Simulation summary

| Crystal | Symmetry | Case | observed | Theory | Remark | Result |
|---|---|---|---|---|---|---|
| Mo<sub>3</sub>TiSTe<sub>7</sub> | Pm | neutral antisite molybdenum on the tellurium sublattice (Mo<sub>Te</sub>) (site 4 of 7), pure-element reservoirs, 24-atom supercell | - | PET-OMat-S (machine-learned potential) | doubtful: it includes the strain energy of another functional's geometry | formation energy 3.95 eV |
| PtCo<sub>3</sub>Sc<sub>2</sub> | P6<sub>3</sub>/mmc | neutral vacant scandium site (Va<sub>Sc</sub>), supercell size: 36 atoms | - | r2SCAN | - | density of states within about 0.4 eV of the Fermi level 0.713 states/eV per atom; spin polarisation near the Fermi level -40.12 %; net spin moment of the cell 21.42 μB; largest spin moment on one atom 1.603 μB |
| antarcticite (CaH<sub>12</sub>O<sub>6</sub>Cl<sub>2</sub>) | - | - | - | AM05 | - | calculated widest gap near the Fermi level 5.279 eV; calculated gap between filled and empty levels 5.279 eV |
| CsTl4I5 | Immm | (010) surface, 10.6 Å film | - | r2SCAN | - | mean distance to the nearest neighbour 3.511 Å; distance between the film's outermost nuclei 7.570 Å; shortest distance between two atoms 3.408 Å |
| Mg14AgIn | P4/mmm | neutral Mg vacancy (site 4 of 5), 32-atom cell, from the pure elements | - | PET-OMat-S (machine-learned potential) | - | formation energy 0.79 eV |
| Al<sub>3</sub>Pt(100) slab | Pnma | 6.8 Å thick layer | - | r2SCAN | - | work function 4.09 eV |
| Nb5S2 | P-1 | - | - | TM | - | density of states within about 0.4 eV of the Fermi level 0.713 states/eV per atom |
| Zn<sub>3</sub>Mg<sub>4</sub> | P6/mmm | - | - | HISS | - | density of states within about 0.4 eV of the Fermi level 0.273 states/eV per atom |
| α-Ta<sub>2</sub>C | - | tin atom occupying a tantalum lattice site (Sn<sub>Ta</sub>), 1 out of 18 | - | r2SCAN | - | density of states within about 0.4 eV of the Fermi level 0.251 states/eV per atom |
| PbCa(110) slab | P4/mmm | 15.1 Å thick layer | - | LDA | - | work function 3.24 eV |
| AlFeSi | I4mm | neutral antisite iron on the aluminum sublattice (Fe<sub>Al</sub>), pure-element reservoirs, 27-atom supercell | - | LDA | doubtful: it includes the strain energy of another functional's geometry | formation energy 0.32 eV |
| Mg<sub>17</sub>Ba<sub>2</sub> | R-3m | potassium atom occupying a barium lattice site (K<sub>Ba</sub>), 1 out of 4 | - | r2SCAN | - | substitution energy 1.31 eV |
| Ga<sub>6</sub>Te<sub>4</sub>SeS | - | neutral antisite sulfur on the tellurium sublattice (S<sub>Te</sub>) (site 4 of 4) in a sheet, supercell size: 60 atoms | - | HISS | doubtful | ionization potential 6.10 eV |
| Al<sub>3</sub>V<sub>4</sub>(100) slab | I4/mmm | 6.2 Å thick layer | - | HISS | - | density of states within about 0.2 eV of the Fermi level 0.451 states/eV per atom |
| Mg3V2O8 | R-3m | P substituting for O (3-fold site), 1 in 32 | undoped Mg3V2O8 (Cmce): optical gap 3.85 eV (fundamental absorption boundary, optical absorption) | PBEsol0 | - | calculated widest gap near the Fermi level 2.187 eV; calculated gap between filled and empty levels 2.187 eV; net spin moment of the cell 1 μB; largest spin moment on one atom 0.315 μB |
| MnCuSrTe<sub>3</sub> | P2<sub>1</sub>/m | neutral vacant tellurium site (Va<sub>Te</sub>) (next to 3 Cu and 1 Mn), supercell size: 24 atoms | - | HSE06 | - | net spin moment of the cell 17.96 μB; largest spin moment on one atom 4.436 μB |
| Y<sub>5</sub>Ge<sub>3</sub> | P6<sub>3</sub>/mcm | gallium atom occupying a germanium lattice site (Ga<sub>Ge</sub>), 1 out of 12 | - | r2SCAN+SOC | - | density of states within about 0.4 eV of the Fermi level 0.524 states/eV per atom |
| Al<sub>2</sub>Ag<sub>3</sub>Au<sub>3</sub>(10-10) slab | P-62m | 12.5 Å thick layer | - | MS-PBEl | doubtful: it includes the strain energy of another functional's geometry | surface energy 1.14 J/m2 |
| Ni<sub>3</sub>PdGeSi<sub>3</sub> | R3 | platinum atom occupying a palladium lattice site (Pt<sub>Pd</sub>), 1 out of 4 | - | r2SCAN+rVV10 | - | density of states within about 0.4 eV of the Fermi level 0.366 states/eV per atom |
| Ba4Bi2O | P21/m | neutral Ba vacancy (site 3 of 3), 28-atom cell, from the pure elements | - | r2SCAN | - | formation energy 3.60 eV |
| AgNi2VS4 | P-42m | Sn substituting for V, 1 in 4 | - | r2SCAN | - | lattice constant a 5.399 Å; lattice constant c 5.888 Å; mean distance from the doped site to its 4 nearest neighbours 2.391 Å; change in volume per atom 3.755 % |
| MoTa<sub>2</sub>Zr<sub>2</sub>C<sub>5</sub> | C2/m | neutral native carbon interstitial (C<sub>i</sub>), supercell size: 30 atoms | - | HSE06 | - | density of states within about 0.4 eV of the Fermi level 0.259 states/eV per atom |
| AlAuTa<sub>2</sub>(100) slab | I4/mmm | 5.8 Å thick layer | - | r2SCAN | - | calculated band gap 0.00 eV |
| CdSrBaAs<sub>2</sub> | Cmc2<sub>1</sub> | tellurium atom occupying an arsenic lattice site (Te<sub>As</sub>) (6-fold site), 1 out of 12 | - | HSE06 | - | calculated widest gap near the Fermi level 1.141 eV; calculated gap between filled and empty levels 0.000 eV |